Calculated properties

Co7NiCu4 [P3m1] by GGA-PBEsol → elastic constant C13 113.3 GPa, elastic constant C33 375.5 GPa, elastic constant C44 68.29 GPa, largest spin moment on one atom 1.668 μB, Poisson's ratio (Hill average) 0.318